When the reaction O-H* + InMe3 → O-InMe2* + CH4 (InMe3 = trimethylindium) at a full inhibitor layer of aniline (bound by aniline + OH* → C6H6N* + H2O; 4.5 per nm²) on amorphous Al2O3 with 7.2 OH per nm² (1.11 nm² cell, gas at 10 Pa) is calculated with transition-state theory on ωB97M-V//r2SCAN+rVV10 (remark: not checked against measurements; one patch of a glass that a learned potential made; the slab has a lower form; with estimated vibrations), the log10 of the net rate per site in s⁻¹, ignoring competing reactions (150 °C) is -13.3, the log10 of the net rate per site in s⁻¹, ignoring competing reactions (250 °C) is -11.4 and the log10 of the net rate per site in s⁻¹, ignoring competing reactions (350 °C) is -10.0.
When the reaction Ru(tmm)(CO)3 → Ru(tmm)(CO)2* + CO* (Ru(tmm)(CO)3 = tricarbonyl(trimethylenemethane)ruthenium) at a full inhibitor layer of aniline (bound by aniline → C6H6N* + ½ H2; 2.7 per nm²) on bare tungsten(110) (A = 1.48 nm², P = 10 Pa) is calculated with transition-state theory on optB88-vdW//r2SCAN+rVV10 (remark: not checked against measurements; the product can fall back, so it assumes a further step that takes 1 s; with estimated vibrations), the log10 of the net rate per site in s⁻¹, ignoring competing reactions (150 °C) is -1.1, the log10 of the net rate per site in s⁻¹, ignoring competing reactions (250 °C) is -4.1 and the log10 of the net rate per site in s⁻¹, ignoring competing reactions (350 °C) is -6.1.
We ran transition-state theory on ωB97M-V//r2SCAN+rVV10 on the reaction C4H11O2Si* + H2O → C4H12O3Si + H* at a full inhibitor layer of butyltrihydroxysilane (bound by Si(nBu)(OH)3 + H* → SiC4H11O2* + H2O; 2.8 per nm²) on amorphous SiO2 with 4.1 OH per nm² (1.45 nm² cell, gas at 10 Pa) (remark: r2SCAN+rVV10 missed its lab check on layers' densities and losses; one patch of a glass that a learned potential made; the slab has a lower form) and found that its log10 of the net rate per site in s⁻¹, ignoring competing reactions (150 °C) is -12.3, its log10 of the net rate per site in s⁻¹, ignoring competing reactions (250 °C) is -10.0, its log10 of the net rate per site in s⁻¹, ignoring competing reactions (350 °C) is -8.4 and its log10 of the net rate per site in s⁻¹, ignoring competing reactions (450 °C) is -7.2.
When the reaction MoO2Br* + H2 → MoHOBr(OH)* on amorphous HfO2 with an OH density of 6.7 per nm², holding the product of O-H* + MoO2Br2 → O-MoO2Br* + HBr (A = 1.19 nm², P = 10 Pa) is calculated with transition-state theory on optB88-vdW//r2SCAN+rVV10 (remark: not checked against measurements; one patch of a glass that a learned potential made; the product can fall back, so it assumes a further step that takes 1 s; with estimated vibrations), the log10 of the net rate per site in s⁻¹, ignoring competing reactions (150 °C) is -19.2, the log10 of the net rate per site in s⁻¹, ignoring competing reactions (250 °C) is -17.8, the log10 of the net rate per site in s⁻¹, ignoring competing reactions (350 °C) is -16.9 and the log10 of the net rate per site in s⁻¹, ignoring competing reactions (450 °C) is -16.2.
When the reaction Si(NCO)4 → Si(NCO)3* + NCO* on bare copper(111) (A = 0.88 nm², P = 10 Pa) is calculated with transition-state theory on r2SCAN+rVV10 (remark: this method missed its lab check on sticking probabilities; a higher saddle may lie on the way; an unconfirmed saddle; the product can fall back, so it assumes a further step that takes 1 s), the log10 of the net rate per site in s⁻¹, ignoring competing reactions (150 °C) is -5.7, the log10 of the net rate per site in s⁻¹, ignoring competing reactions (250 °C) is -5.2, the log10 of the net rate per site in s⁻¹, ignoring competing reactions (350 °C) is -6.4 and the log10 of the net rate per site in s⁻¹, ignoring competing reactions (450 °C) is -7.4.
When the reaction RuCpEt(CO)2 → Ru(C5H5)Et(CO)* + CO* (RuCpEt(CO)2 = dicarbonyl(cyclopentadienyl)(ethyl)ruthenium) on bare cobalt(0001) (A = 0.84 nm², P = 10 Pa) is calculated with transition-state theory on rev-vdW-DF2//r2SCAN+rVV10 (remark: this method missed its lab check on sticking probabilities), the log10 of the net rate per site in s⁻¹, ignoring competing reactions (150 °C) is 4.2, the log10 of the net rate per site in s⁻¹, ignoring competing reactions (250 °C) is 4.2, the log10 of the net rate per site in s⁻¹, ignoring competing reactions (350 °C) is 4.1 and the log10 of the net rate per site in s⁻¹, ignoring competing reactions (450 °C) is 3.2.
We ran transition-state theory on optB88-vdW//r2SCAN+rVV10 on the reaction [C6H6N]* + WOCl4 → Cl* + [C6H6N]WOCl3 at a full inhibitor layer of aniline (bound by aniline → C6H6N* + ½ H2; 4.5 per nm²) on bare (100) face of TiN (A = 1.78 nm², P = 10 Pa) (remark: not checked against measurements; from a constrained structure, not a true saddle; in the adsorbed product the ligand only bridges to the surface; other bonds change too; the adsorbed precursor is ionized, so this holds only at about one per cell; the top may be a constrained point on the way into the layer; with estimated vibrations) and found that its log10 of the net rate per site in s⁻¹, ignoring competing reactions (250 °C) is -10.1, its log10 of the net rate per site in s⁻¹, ignoring competing reactions (400 °C) is -8.2 and its log10 of the net rate per site in s⁻¹, ignoring competing reactions (550 °C) is -7.0.
We ran transition-state theory on ωB97M-V//r2SCAN+rVV10 on the reaction Mo(NtBu)2(NMe2)* + H2 → MoH(NtBu)(NHtBu)(NMe2)* on β-Si3N4(0001) with 6.0 OH and 6.0 NH per nm², carrying the product of O-H* + Mo(NtBu)2(NMe2)2 → O-Mo(NtBu)2(NMe2)* + HNMe2 (A = 1.50 nm², P = 10 Pa) (remark: not checked against measurements; a lower path may exist; the precursor's own reaction is doubtful; the product can fall back, so it assumes a further step that takes 1 s; the slab has a lower form; with estimated vibrations) and found that its log10 of the net rate per site in s⁻¹, ignoring competing reactions (150 °C) is -17.3, its log10 of the net rate per site in s⁻¹, ignoring competing reactions (250 °C) is -13.5, its log10 of the net rate per site in s⁻¹, ignoring competing reactions (350 °C) is -11.9 and its log10 of the net rate per site in s⁻¹, ignoring competing reactions (450 °C) is -11.8.